compound; system; method; remark; result
InGaZnO₄ in the amorphous phase; "O atom (bonded to 1 In, 1 Ga and 1 Zn; 2.45 Å from the defect) at an O vacancy holding one H (charge -1; as H on metal; the missing O was bonded to 2 In, 1 Ga and 1 Zn; nearest metals In at 1.8 Å, Zn at 1.9 Å, Ga at 2.3 Å, In at 2.6 Å and Zn at 3.0 Å)"; r2SCAN; "such values missed their lab check; a learned potential made the glass; it may ionize in a larger cell; metals trap two of the electrons, and in HSE06 such forms are almost never as stable as charge +1"; "oxygen-17 quadrupolar coupling C_Q 4.16 MHz; asymmetry parameter η of the electric field gradient tensor 0.20"
a-In–Ga–Zn–O with cation ratio In:Ga:Zn = 3:2:1; O atom (bonded to 2 In and 1 Ga at 1.90 to 2.13 Å), defect-free, melt-quenched sample 5; HSE06 on r2SCAN geometries; "such values missed their lab check; a learned potential made the glass"; oxygen-17 quadrupolar coupling C_Q 5.31 MHz
amorphous Ga-Zn oxide (Ga:Zn = 1:5); "O atom (bonded to 4 Zn; 3.04 Å from the defect) at an O vacancy holding two H (charge 0; as two H on metals; the missing O was bonded to 2 Ga and 1 Zn; nearest metals Ga at 1.8 Å, Zn at 2.0 Å, Ga at 2.8 Å, Zn at 3.2 Å and Zn at 3.3 Å)"; HSE06 on r2SCAN geometries; "such values missed their lab check; a learned potential made the glass; includes a lasting rearrangement of the glass"; oxygen-17 quadrupolar coupling C_Q 1.74 MHz
amorphous In2O3; "O atom (bonded to 3 In; 2.67 Å from the defect) at interstitial H (charge -1; as H on metal; nearest metals In at 1.9 Å, In at 2.1 Å, In at 2.9 Å, In at 3.3 Å and In at 3.4 Å)"; r2SCAN; "such values missed their lab check; a learned potential made the glass; usually not the lowest form at this charge"; "oxygen-17 quadrupolar coupling C_Q 4.41 MHz; asymmetry parameter η of the electric field gradient tensor 0.62"
amorphous Ga-Zn-O with Ga:Zn = 1:2; "O atom (bonded to 1 Ga and 2 Zn; 3.15 Å from the defect) at an O vacancy with one H 3.9 Å away (charge -1; as H on metal; the missing O was bonded to 1 Ga and 3 Zn; the metals nearest to the vacant site are Zn at 1.5 Å, Zn at 1.6 Å, Zn at 1.8 Å, Zn at 2.0 Å and Zn at 3.3 Å)"; HSE06 on r2SCAN geometries; "such values missed their lab check; a learned potential made the glass; metals trap two of the electrons, and in HSE06 such forms are almost never as stable as charge +1; the sign means little, as η is near 1"; oxygen-17 quadrupolar coupling C_Q -4.43 MHz
a-In–Ga–Zn–O with cation ratio In:Ga:Zn = 10:1:1; O atom (bonded to 3 In and 1 Zn at 1.99 to 2.18 Å), defect-free, melt-quenched sample 7; HSE06 on r2SCAN geometries; "such values missed their lab check; a learned potential made the glass"; oxygen-17 quadrupolar coupling C_Q 1.58 MHz
a-In–Ga–Zn–O with cation ratio In:Ga:Zn = 1:1:2; "O atom (bonded to 1 Ga and 2 Zn; 3.80 Å from the defect) at interstitial H (charge +1; as a hydroxyl; nearest metals In at 2.7 Å, In at 2.8 Å, Zn at 2.9 Å, Zn at 2.9 Å and Ga at 3.1 Å)"; LAK on r2SCAN geometries; "such values missed their lab check; a learned potential made the glass"; oxygen-17 quadrupolar coupling C_Q 2.71 MHz
a-In–Ga–Zn–O with cation ratio In:Ga:Zn = 1:2:1; "O atom (bonded to 3 In; to 3 In and 1 Zn without the defect; 3.51 Å from the defect) at an O vacancy holding one H (charge +1; as H on metal; the missing O was bonded to 2 Ga and 1 Zn; nearest metals Ga at 1.7 Å, Zn at 2.2 Å, Ga at 2.9 Å, Ga at 3.0 Å and Zn at 3.3 Å)"; r2SCAN; "such values missed their lab check; a learned potential made the glass; includes a lasting rearrangement of the glass"; "oxygen-17 quadrupolar coupling C_Q 4.06 MHz; asymmetry parameter η of the electric field gradient tensor 0.37"